Relaxed structures from a DFT study of TaCp(NH) adsorbed on N-terminated ε-TaN(10-11)

They can include metastable forms and reference structures, such as a clean host or a free molecule. Learned potentials proposed many of the starting structures, and made any amorphous part.

A slab (C5H6N49Ta49), relaxed in rev-vdW-DF2 with the first 56 atoms held:
109
Lattice="10.7408 0 0 0 10.4199 0 0 0 25" pbc="T T F"
N 3.712 1.023 6
N 9.083 3.628 6
N 3.712 6.233 6
N 9.083 8.838 6
Ta 5.541 0 6.553
Ta 0.17 2.605 6.553
Ta 5.541 5.21 6.553
Ta 0.17 7.815 6.553
Ta 2.224 0 6.961
N 7.594 0.559 6.961
Ta 7.594 2.605 6.961
N 2.224 3.164 6.961
Ta 2.224 5.21 6.961
N 7.594 5.769 6.961
Ta 7.594 7.815 6.961
N 2.224 8.374 6.961
Ta 9.648 0 7.369
Ta 4.277 2.605 7.369
Ta 9.648 5.21 7.369
Ta 4.277 7.815 7.369
N 0.735 1.023 7.922
N 6.106 3.628 7.922
N 0.735 6.233 7.922
N 6.106 8.838 7.922
N 5.292 1.023 8.447
N 10.662 3.628 8.447
N 5.292 6.233 8.447
N 10.662 8.838 8.447
Ta 7.12 0 9
Ta 1.75 2.605 9
Ta 7.12 5.21 9
Ta 1.75 7.815 9
Ta 3.803 0 9.408
N 9.174 0.559 9.408
Ta 9.174 2.605 9.408
N 3.803 3.164 9.408
Ta 3.803 5.21 9.408
N 9.174 5.769 9.408
Ta 9.174 7.815 9.408
N 3.803 8.374 9.408
Ta 0.486 0 9.816
Ta 5.857 2.605 9.816
Ta 0.486 5.21 9.816
Ta 5.857 7.815 9.816
N 2.315 1.023 10.369
N 7.685 3.628 10.369
N 2.315 6.233 10.369
N 7.685 8.838 10.369
N 6.872 1.023 10.894
N 1.501 3.628 10.894
N 6.872 6.233 10.894
N 1.501 8.838 10.894
Ta 8.7 0 11.447
Ta 3.33 2.605 11.447
Ta 8.7 5.21 11.447
Ta 3.33 7.815 11.447
N 5.377 8.379 11.844
N 0.021 0.539 11.866
Ta 0.031 2.578 11.851
N 5.387 3.16 11.852
Ta 5.397 5.2 11.862
N 0.01 5.765 11.853
Ta 0.007 7.808 11.861
Ta 5.386 10.416 11.855
Ta 2.081 0.006 12.277
Ta 7.449 2.609 12.263
Ta 2.06 5.205 12.267
Ta 7.434 7.805 12.266
N 3.904 1.02 12.807
N 9.293 3.617 12.786
N 3.889 6.224 12.788
N 9.249 8.831 12.816
N 8.432 1.01 13.315
N 3.053 3.611 13.334
N 8.437 6.199 13.337
N 3.018 8.809 13.369
Ta 4.979 2.629 13.925
Ta 10.354 5.19 13.93
Ta 4.899 7.805 13.886
Ta 10.355 10.402 13.944
Ta 6.9 0.054 14.277
N 1.647 0.583 14.333
Ta 1.515 2.593 14.273
N 7.036 3.192 14.324
Ta 6.907 5.198 14.29
N 1.635 5.77 14.34
Ta 1.452 7.781 14.261
N 6.934 8.444 14.263
Ta 9.108 2.624 14.592
Ta 3.737 5.229 14.596
Ta 3.731 0.025 14.668
Ta 9.021 7.766 14.693
N 5.416 1.036 15.128
N 0.012 3.564 15.168
N 10.73 8.764 15.159
N 5.377 6.204 15.323
N 4.643 8.844 15.772
Ta 6.523 7.675 16.187
H 3.905 8.372 16.325
H 9.595 7.524 17.032
C 8.536 7.632 17.325
H 8.273 9.86 17.585
H 7.977 5.483 17.733
C 7.73 6.535 17.84
C 7.909 8.856 17.786
C 6.619 7.085 18.533
C 6.711 8.509 18.457
H 5.982 9.214 18.849
H 5.819 6.523 19.009

A slab (C5H6N49Ta49), relaxed in rev-vdW-DF2 with the first 56 atoms held:
109
Lattice="10.7408 0 0 0 10.4199 0 0 0 25" pbc="T T F"
N 3.712 1.023 6
N 9.083 3.628 6
N 3.712 6.233 6
N 9.083 8.838 6
Ta 5.541 0 6.553
Ta 0.17 2.605 6.553
Ta 5.541 5.21 6.553
Ta 0.17 7.815 6.553
Ta 2.224 0 6.961
N 7.594 0.559 6.961
Ta 7.594 2.605 6.961
N 2.224 3.164 6.961
Ta 2.224 5.21 6.961
N 7.594 5.769 6.961
Ta 7.594 7.815 6.961
N 2.224 8.374 6.961
Ta 9.648 0 7.369
Ta 4.277 2.605 7.369
Ta 9.648 5.21 7.369
Ta 4.277 7.815 7.369
N 0.735 1.023 7.922
N 6.106 3.628 7.922
N 0.735 6.233 7.922
N 6.106 8.838 7.922
N 5.292 1.023 8.447
N 10.662 3.628 8.447
N 5.292 6.233 8.447
N 10.662 8.838 8.447
Ta 7.12 0 9
Ta 1.75 2.605 9
Ta 7.12 5.21 9
Ta 1.75 7.815 9
Ta 3.803 0 9.408
N 9.174 0.559 9.408
Ta 9.174 2.605 9.408
N 3.803 3.164 9.408
Ta 3.803 5.21 9.408
N 9.174 5.769 9.408
Ta 9.174 7.815 9.408
N 3.803 8.374 9.408
Ta 0.486 0 9.816
Ta 5.857 2.605 9.816
Ta 0.486 5.21 9.816
Ta 5.857 7.815 9.816
N 2.315 1.023 10.369
N 7.685 3.628 10.369
N 2.315 6.233 10.369
N 7.685 8.838 10.369
N 6.872 1.023 10.894
N 1.501 3.628 10.894
N 6.872 6.233 10.894
N 1.501 8.838 10.894
Ta 8.7 0 11.447
Ta 3.33 2.605 11.447
Ta 8.7 5.21 11.447
Ta 3.33 7.815 11.447
N 0.009 0.548 11.841
N 5.391 3.167 11.827
Ta 0.014 2.593 11.851
Ta 5.389 5.206 11.859
N 0.013 5.756 11.863
Ta 0.025 7.791 11.852
N 5.388 8.379 11.861
Ta 5.4 10.415 11.872
Ta 7.44 2.589 12.266
Ta 2.066 5.214 12.271
Ta 7.438 7.815 12.277
Ta 2.062 10.408 12.262
N 3.882 1.018 12.783
N 9.269 3.636 12.788
N 3.902 6.239 12.806
N 9.277 8.823 12.787
N 8.438 0.972 13.341
N 3.031 3.613 13.331
N 3.057 8.826 13.348
N 8.4 6.2 13.355
Ta 4.901 2.638 13.846
Ta 10.348 5.2 13.942
Ta 4.985 7.847 13.944
Ta 10.365 10.402 13.905
N 1.633 0.553 14.337
Ta 1.495 2.571 14.256
N 6.964 3.144 14.262
Ta 6.866 5.187 14.331
N 1.636 5.791 14.325
Ta 1.51 7.804 14.276
N 7.014 8.442 14.341
Ta 6.91 0.02 14.377
Ta 3.713 0.075 14.593
Ta 3.748 5.243 14.602
Ta 9.104 7.836 14.595
Ta 9.113 2.554 14.666
N 0.022 3.544 15.162
N 5.381 6.232 15.165
N 0.012 8.786 15.162
N 5.322 1.106 15.309
N 8.045 1.544 16.141
Ta 6.331 2.655 16.258
H 8.455 1.039 16.93
H 3.965 4.414 17.439
C 4.786 3.783 17.775
H 3.822 1.774 17.912
H 6.484 5.239 17.964
C 4.699 2.398 18.07
C 6.115 4.223 18.065
C 5.96 1.964 18.555
C 6.833 3.091 18.556
H 7.881 3.088 18.848
H 6.212 0.95 18.858

A slab (C5H6N49Ta49), relaxed in rev-vdW-DF2 with the first 56 atoms held:
109
Lattice="10.7408 0 0 0 10.4199 0 0 0 25" pbc="T T F"
N 3.712 1.023 6
N 9.083 3.628 6
N 3.712 6.233 6
N 9.083 8.838 6
Ta 5.541 0 6.553
Ta 0.17 2.605 6.553
Ta 5.541 5.21 6.553
Ta 0.17 7.815 6.553
Ta 2.224 0 6.961
N 7.594 0.559 6.961
Ta 7.594 2.605 6.961
N 2.224 3.164 6.961
Ta 2.224 5.21 6.961
N 7.594 5.769 6.961
Ta 7.594 7.815 6.961
N 2.224 8.374 6.961
Ta 9.648 0 7.369
Ta 4.277 2.605 7.369
Ta 9.648 5.21 7.369
Ta 4.277 7.815 7.369
N 0.735 1.023 7.922
N 6.106 3.628 7.922
N 0.735 6.233 7.922
N 6.106 8.838 7.922
N 5.292 1.023 8.447
N 10.662 3.628 8.447
N 5.292 6.233 8.447
N 10.662 8.838 8.447
Ta 7.12 0 9
Ta 1.75 2.605 9
Ta 7.12 5.21 9
Ta 1.75 7.815 9
Ta 3.803 0 9.408
N 9.174 0.559 9.408
Ta 9.174 2.605 9.408
N 3.803 3.164 9.408
Ta 3.803 5.21 9.408
N 9.174 5.769 9.408
Ta 9.174 7.815 9.408
N 3.803 8.374 9.408
Ta 0.486 0 9.816
Ta 5.857 2.605 9.816
Ta 0.486 5.21 9.816
Ta 5.857 7.815 9.816
N 2.315 1.023 10.369
N 7.685 3.628 10.369
N 2.315 6.233 10.369
N 7.685 8.838 10.369
N 6.872 1.023 10.894
N 1.501 3.628 10.894
N 6.872 6.233 10.894
N 1.501 8.838 10.894
Ta 8.7 0 11.447
Ta 3.33 2.605 11.447
Ta 8.7 5.21 11.447
Ta 3.33 7.815 11.447
N 5.377 3.169 11.844
N 0.01 0.555 11.853
Ta 0.007 2.598 11.861
Ta 5.386 5.206 11.855
N 0.021 5.749 11.866
Ta 0.031 7.788 11.851
N 5.387 8.37 11.852
Ta 5.397 10.41 11.862
Ta 7.433 2.595 12.266
Ta 2.081 5.216 12.277
Ta 7.449 7.819 12.263
Ta 2.06 10.415 12.267
N 3.889 1.014 12.788
N 9.249 3.621 12.816
N 3.904 6.23 12.807
N 9.293 8.827 12.786
N 8.437 0.989 13.337
N 8.432 6.22 13.315
N 3.053 8.821 13.334
N 3.018 3.599 13.369
Ta 4.899 2.595 13.886
Ta 10.355 5.192 13.944
Ta 4.98 7.84 13.925
Ta 10.355 10.4 13.93
N 1.635 0.56 14.34
Ta 1.452 2.572 14.261
N 6.934 3.234 14.263
Ta 6.9 5.264 14.277
N 1.647 5.793 14.333
Ta 1.515 7.803 14.273
N 7.037 8.402 14.324
Ta 6.907 10.409 14.291
Ta 3.737 0.019 14.596
Ta 9.108 7.834 14.592
Ta 9.02 2.557 14.693
Ta 3.732 5.235 14.668
N 5.416 6.246 15.128
N 10.731 3.554 15.158
N 0.012 8.774 15.168
N 5.378 0.994 15.323
N 4.642 3.634 15.771
Ta 6.524 2.467 16.187
H 3.908 3.164 16.329
H 9.596 2.334 17.034
C 8.537 2.434 17.326
H 8.256 4.66 17.589
H 7.993 0.279 17.732
C 7.738 1.33 17.839
C 7.9 3.652 17.788
C 6.622 1.871 18.532
C 6.704 3.295 18.458
H 5.97 3.995 18.852
H 5.826 1.302 19.007

A slab (C5H6N49Ta49), relaxed in rev-vdW-DF2 with the first 56 atoms held:
109
Lattice="10.7408 0 0 0 10.4199 0 0 0 25" pbc="T T F"
N 3.712 1.023 6
N 9.083 3.628 6
N 3.712 6.233 6
N 9.083 8.838 6
Ta 5.541 0 6.553
Ta 0.17 2.605 6.553
Ta 5.541 5.21 6.553
Ta 0.17 7.815 6.553
Ta 2.224 0 6.961
N 7.594 0.559 6.961
Ta 7.594 2.605 6.961
N 2.224 3.164 6.961
Ta 2.224 5.21 6.961
N 7.594 5.769 6.961
Ta 7.594 7.815 6.961
N 2.224 8.374 6.961
Ta 9.648 0 7.369
Ta 4.277 2.605 7.369
Ta 9.648 5.21 7.369
Ta 4.277 7.815 7.369
N 0.735 1.023 7.922
N 6.106 3.628 7.922
N 0.735 6.233 7.922
N 6.106 8.838 7.922
N 5.292 1.023 8.447
N 10.662 3.628 8.447
N 5.292 6.233 8.447
N 10.662 8.838 8.447
Ta 7.12 0 9
Ta 1.75 2.605 9
Ta 7.12 5.21 9
Ta 1.75 7.815 9
Ta 3.803 0 9.408
N 9.174 0.559 9.408
Ta 9.174 2.605 9.408
N 3.803 3.164 9.408
Ta 3.803 5.21 9.408
N 9.174 5.769 9.408
Ta 9.174 7.815 9.408
N 3.803 8.374 9.408
Ta 0.486 0 9.816
Ta 5.857 2.605 9.816
Ta 0.486 5.21 9.816
Ta 5.857 7.815 9.816
N 2.315 1.023 10.369
N 7.685 3.628 10.369
N 2.315 6.233 10.369
N 7.685 8.838 10.369
N 6.872 1.023 10.894
N 1.501 3.628 10.894
N 6.872 6.233 10.894
N 1.501 8.838 10.894
Ta 8.7 0 11.447
Ta 3.33 2.605 11.447
Ta 8.7 5.21 11.447
Ta 3.33 7.815 11.447
N 0.009 5.758 11.841
N 5.391 8.377 11.827
N 0.013 0.546 11.863
Ta 0.025 2.58 11.852
N 5.388 3.169 11.862
Ta 5.4 5.205 11.872
Ta 0.014 7.803 11.851
Ta 5.389 10.416 11.86
Ta 2.066 0.004 12.271
Ta 7.438 2.605 12.278
Ta 2.062 5.198 12.262
Ta 7.44 7.799 12.266
N 3.902 1.029 12.806
N 9.278 3.613 12.787
N 3.882 6.228 12.783
N 9.269 8.846 12.788
N 3.057 3.616 13.348
N 8.438 6.182 13.341
N 3.031 8.822 13.331
N 8.399 0.99 13.355
Ta 4.9 7.848 13.845
Ta 4.985 2.638 13.944
Ta 10.365 5.192 13.905
Ta 10.348 10.41 13.942
N 1.636 0.581 14.325
Ta 1.51 2.595 14.276
N 7.015 3.233 14.341
N 1.634 5.763 14.337
Ta 1.495 7.781 14.255
N 6.964 8.355 14.263
Ta 6.865 10.398 14.331
Ta 6.911 5.23 14.378
Ta 3.748 0.033 14.601
Ta 9.104 2.626 14.594
Ta 3.713 5.285 14.593
Ta 9.113 7.764 14.666
N 5.38 1.022 15.166
N 0.011 3.577 15.162
N 0.022 8.754 15.162
N 5.322 6.316 15.309
N 8.043 6.749 16.137
Ta 6.332 7.866 16.256
H 8.454 6.245 16.926
H 3.87 9.479 17.438
C 4.74 8.918 17.773
H 6.336 0.071 17.908
H 3.92 6.848 17.974
C 6.04 9.454 18.035
C 4.753 7.535 18.1
C 6.84 8.387 18.54
C 6.047 7.202 18.576
H 7.891 8.461 18.813
H 6.374 6.216 18.895

A slab (C5H6N49Ta49), relaxed in rev-vdW-DF2 with the first 56 atoms held:
109
Lattice="10.7408 0 0 0 10.4199 0 0 0 25" pbc="T T F"
N 3.712 1.023 6
N 9.083 3.628 6
N 3.712 6.233 6
N 9.083 8.838 6
Ta 5.541 0 6.553
Ta 0.17 2.605 6.553
Ta 5.541 5.21 6.553
Ta 0.17 7.815 6.553
Ta 2.224 0 6.961
N 7.594 0.559 6.961
Ta 7.594 2.605 6.961
N 2.224 3.164 6.961
Ta 2.224 5.21 6.961
N 7.594 5.769 6.961
Ta 7.594 7.815 6.961
N 2.224 8.374 6.961
Ta 9.648 0 7.369
Ta 4.277 2.605 7.369
Ta 9.648 5.21 7.369
Ta 4.277 7.815 7.369
N 0.735 1.023 7.922
N 6.106 3.628 7.922
N 0.735 6.233 7.922
N 6.106 8.838 7.922
N 5.292 1.023 8.447
N 10.662 3.628 8.447
N 5.292 6.233 8.447
N 10.662 8.838 8.447
Ta 7.12 0 9
Ta 1.75 2.605 9
Ta 7.12 5.21 9
Ta 1.75 7.815 9
Ta 3.803 0 9.408
N 9.174 0.559 9.408
Ta 9.174 2.605 9.408
N 3.803 3.164 9.408
Ta 3.803 5.21 9.408
N 9.174 5.769 9.408
Ta 9.174 7.815 9.408
N 3.803 8.374 9.408
Ta 0.486 0 9.816
Ta 5.857 2.605 9.816
Ta 0.486 5.21 9.816
Ta 5.857 7.815 9.816
N 2.315 1.023 10.369
N 7.685 3.628 10.369
N 2.315 6.233 10.369
N 7.685 8.838 10.369
N 6.872 1.023 10.894
N 1.501 3.628 10.894
N 6.872 6.233 10.894
N 1.501 8.838 10.894
Ta 8.7 0 11.447
Ta 3.33 2.605 11.447
Ta 8.7 5.21 11.447
Ta 3.33 7.815 11.447
N 5.379 3.152 11.841
N 0.02 5.772 11.827
N 0.018 0.564 11.861
Ta 0.03 2.6 11.872
Ta 5.385 5.198 11.851
Ta 0.018 7.811 11.86
N 5.384 8.361 11.863
Ta 5.395 10.396 11.852
Ta 2.067 0 12.277
Ta 7.433 2.593 12.262
Ta 2.07 5.194 12.266
Ta 7.437 7.819 12.271
N 3.907 1.008 12.787
N 9.253 3.623 12.783
N 3.899 6.241 12.788
N 9.272 8.844 12.805
N 8.427 1.011 13.348
N 3.067 3.578 13.341
N 8.402 6.217 13.331
N 3.029 8.805 13.355
Ta 10.271 5.242 13.846
Ta 10.354 0.033 13.944
Ta 4.995 2.587 13.905
Ta 4.978 7.805 13.942
N 1.644 0.626 14.341
N 7.004 3.158 14.337
Ta 6.866 5.176 14.255
N 1.594 5.751 14.263
Ta 1.494 7.794 14.331
N 7.006 8.396 14.325
Ta 6.88 10.409 14.276
Ta 1.54 2.623 14.375
Ta 3.733 0.021 14.594
Ta 9.084 2.68 14.593
Ta 9.118 7.848 14.601
Ta 3.743 5.16 14.667
N 5.382 0.972 15.162
N 5.393 6.149 15.162
N 0.009 8.838 15.166
N 10.695 3.709 15.307
N 2.679 4.154 16.144
Ta 0.963 5.26 16.257
H 3.089 3.651 16.934
H 9.239 6.869 17.44
C 10.111 6.309 17.775
H 0.964 7.886 17.91
H 9.295 4.238 17.976
C 0.67 6.848 18.037
C 10.127 4.927 18.102
C 1.472 5.782 18.541
C 0.681 4.596 18.577
H 2.522 5.857 18.814
H 1.01 3.61 18.895
